MACE-MPA-0 (machine-learned potential) predicts that In4SbAs3 in P-43m (+3% biaxial strain in the (001) plane, other dimensions held) has a lowest optical phonon at the zone centre (negative if imaginary) of 53.87 cm⁻¹. PBEsol gives elpasolite (K2NaAlF6) ((111) in-plane biaxial strain of +2%) a lowest optical phonon at the zone centre (negative if imaginary) of 18.59 cm⁻¹, a mean electronic relative permittivity of 2.007, a long-wavelength refractive index (mean over directions) of 1.417 and a birefringence (extraordinary less ordinary index) of 0.000. In the lab, unstrained K2NaAlF6 (elpasolite, Fm-3m) shows a refractive index of 1.376 (at 589 nm). PBE+D3(BJ) predicts that MoNbS4 in P-6m2, hexagonal (+2.4% (0001) biaxial strain, out-of-plane dimension fixed) has a lowest optical phonon at the zone centre (negative if imaginary) of 26.14 cm⁻¹. PBEsol predicts that CuAlSe2 in R-3m, rhombohedral has a lowest optical phonon at the zone centre (negative if imaginary) of 74.34 cm⁻¹, a mean electronic relative permittivity of 7.919 and a long-wavelength refractive index (mean over directions) of 2.814. Experimentally, CuAlSe2 (I-42d) has an electronic permittivity of 6.3 (298 K, from refractive index squared). Experimentally, CuAlSe2 (chalcopyrite, I-42d) has a refractive index of 2.6. MACE-MPA-0 (machine-learned potential) gives HfGeN2 in P4/nmm, tetragonal a lowest optical phonon at the zone centre (negative if imaginary) of -210.8 cm⁻¹. PBEsol predicts that K3NaCr2O8 in P-3m1 (+1% uniaxial strain along [0001]) has a lowest optical phonon at the zone centre (negative if imaginary) of 16.50 cm⁻¹, a mean electronic relative permittivity of 2.840, a long-wavelength refractive index (mean over directions) of 1.685 and a birefringence (extraordinary less ordinary index) of 0.009. When unstrained K3NaCr2O8 (P-3m1) is measured, the refractive index is 1.728 (at 589 nm, middle principal value). PET-OMAD-S (machine-learned potential) predicts that In3Al2N4Sb in Cm has a lowest optical phonon at the zone centre (negative if imaginary) of 65.88 cm⁻¹. LDA gives PtGeAs in F-43m, cubic a lowest optical phonon at the zone centre (negative if imaginary) of 165.8 cm⁻¹. MACE-MPA-0 (machine-learned potential) gives RbCuTiN2 in P-4m2 a lowest optical phonon at the zone centre (negative if imaginary) of 49.42 cm⁻¹. PET-OMat-S (machine-learned potential) gives Sr3SiSe in P3m1 a lowest optical phonon at the zone centre (negative if imaginary) of 40.98 cm⁻¹. PET-MAD-S 1.6 (machine-learned potential) gives ZrTaCN in P4/mmm, tetragonal a lowest optical phonon at the zone centre (negative if imaginary) of 137.9 cm⁻¹. r²SCAN gives SnGeC4 in P3m1, trigonal a lowest optical phonon at the zone centre (negative if imaginary) of 89.35 cm⁻¹. PBEsol gives fluorite-type CoSi2 in Fm-3m, cubic (6 GPa) a lowest optical phonon at the zone centre (negative if imaginary) of 361.1 cm⁻¹. LDA gives Ru3Al in Fm-3m, cubic (lattice fixed to that of Cu3Al) a lowest optical phonon at the zone centre (negative if imaginary) of 280.5 cm⁻¹. PET-MAD-S 1.6 (machine-learned potential) gives HfTiC in R3m a lowest optical phonon at the zone centre (negative if imaginary) of 183.4 cm⁻¹. PBEsol predicts that SiGe in Pmma, orthorhombic has a lowest optical phonon at the zone centre (negative if imaginary) of 92.39 cm⁻¹.